Simulation summary

Task: estimate the r²SCAN+rVV10 result for one He atom in amorphous SiO2 of low density (remark: not checked against measurements; the glass is a bond-switching model).
Answer: ΔE_sol (free gas → lowest-energy site, negative if exothermic, median over 5 cells) -0.04 eV and E_sol + ΔZPE (lowest-energy site, free-gas reference, negative if bound, median of 5 cells) -0.03 eV